First-principles data

Task: estimate the PET-OMat-S (machine-learned potential) result for Mo3WZr2 (R-3m, rhombohedral).
Answer: C44 56.56 GPa, Hill-averaged Poisson ratio 0.352, longitudinal wave velocity of the polycrystalline aggregate 5.233 km/s, S-wave velocity of the polycrystalline material 2.500 km/s and θD from elastic constants 316.6 K

Task: estimate the PET-MAD-S 1.6 (machine-learned potential) result for HfK2H6 (P-62m, hexagonal).
Answer: C44 23.77 GPa, Hill-averaged Poisson ratio 0.222, longitudinal wave velocity of the polycrystalline aggregate 4.446 km/s, S-wave velocity of the polycrystalline material 2.657 km/s and θD from elastic constants 379.0 K

Q: What does PET-OMAD-S (machine-learned potential) give for W3Ta2Ti (P4/mmm, tetragonal)?
A: The C44 is 43.74 GPa, the Hill-averaged Poisson ratio is 0.401, the longitudinal wave velocity of the polycrystalline aggregate is 4.077 km/s, the S-wave velocity of the polycrystalline material is 1.655 km/s and the θD from elastic constants is 220.4 K.

Task: estimate the PET-OMat-S (machine-learned potential) result for AlB2N2P (I-4m2, tetragonal).
Answer: C44 187.4 GPa, Hill-averaged Poisson ratio 0.177, Vickers hardness HV from an empirical formula 25.09 GPa, longitudinal wave velocity of the polycrystalline aggregate 11.59 km/s, S-wave velocity of the polycrystalline material 7.262 km/s and θD from elastic constants 1126 K

Task: estimate the PET-OMAD-S (machine-learned potential) result for ZnRu2Ti3 (P4/mmm, tetragonal).
Answer: C44 82.89 GPa, Hill-averaged Poisson ratio 0.283, longitudinal wave velocity of the polycrystalline aggregate 5.921 km/s, S-wave velocity of the polycrystalline material 3.255 km/s and θD from elastic constants 443.7 K

Q: What does PET-OMat-S (machine-learned potential) give for RuTi4 (R-3m, rhombohedral)?
A: The C44 is 49.89 GPa, the Hill-averaged Poisson ratio is 0.316, the longitudinal wave velocity of the polycrystalline aggregate is 5.832 km/s, the S-wave velocity of the polycrystalline material is 3.027 km/s and the θD from elastic constants is 399.4 K.

Q: What does PET-MAD-S 1.6 (machine-learned potential) give for FrLuTe2 (P63/mmc)?
A: The C44 is 15.11 GPa, the Hill-averaged Poisson ratio is 0.246, the longitudinal wave velocity of the polycrystalline aggregate is 2.669 km/s, the S-wave velocity of the polycrystalline material is 1.550 km/s and the θD from elastic constants is 151.2 K.

Task: estimate the PET-OMat-S (machine-learned potential) result for MoWBa2O8 (I-4, tetragonal).
Answer: C44 23.56 GPa, Hill-averaged Poisson ratio 0.317, longitudinal wave velocity of the polycrystalline aggregate 3.967 km/s, S-wave velocity of the polycrystalline material 2.055 km/s and θD from elastic constants 263.5 K